{"formula": "CaO4W", "sg": "I41/amd", "case": "F_{O} defect, 1 in 24", "xc": "r2SCAN0", "remark": "doubtful: differences from other cells or methods may come from unequal k-meshes, smearings or other settings", "largest spin moment on one atom [μB]": 0.337}
{"formula": "I4MoOTl", "sg": "C2", "case": "nanosheet, 2 layers", "xc": "r2SCAN", "remark": "not the ground state", "largest spin moment on one atom [μB]": 0.477}
{"formula": "MoSe2TaTe2", "sg": "P3m1", "xc": "SCAN+rVV10", "remark": "doubtful", "largest spin moment on one atom [μB]": 0.563}
{"formula": "TaNi3", "case": "(0001) film, about 13 Å thick, with Co for the outermost Ni", "xc": "HSE06", "largest spin moment on one atom [μB]": 1.432}
{"formula": "GeIn2MnO6", "sg": "R3", "xc": "r2SCAN+rVV10", "largest spin moment on one atom [μB]": 4.280}
{"formula": "NiO6Sr2Ta", "sg": "I4/m", "xc": "HISS", "largest spin moment on one atom [μB]": 0.924}
{"formula": "YFeF6", "sg": "Fm-3m", "case": "(001) surface, 12.3 Å film", "xc": "PBEsol+SOC", "largest spin moment on one atom [μB]": 4.180, "largest orbital moment on one atom, in size [μB]": 0.013}
{"formula": "F7K3Si", "sg": "P4/mbm", "case": "neutral Vac_{F} defect (3-fold site), 44-atom cell", "xc": "WC", "remark": "doubtful: differences from other cells or methods may come from unequal k-meshes, smearings or other settings", "largest spin moment on one atom [μB]": 0.541}
{"formula": "As2CuMn2O8", "sg": "P-1", "xc": "r2SCAN", "largest spin moment on one atom [μB]": 4.303}
{"formula": "S8TiVZr2", "sg": "P-3m1", "xc": "r2SCAN+D3(BJ)", "largest spin moment on one atom [μB]": 1.291}
{"formula": "CrMgS4Sc", "sg": "Imma", "xc": "PBEsol", "largest spin moment on one atom [μB]": 2.756}
{"formula": "DyPd2Sn", "sg": "Fm-3m", "case": "In substituting for Sn, 1 in 8", "xc": "PBEsol", "largest spin moment on one atom [μB]": 4.747}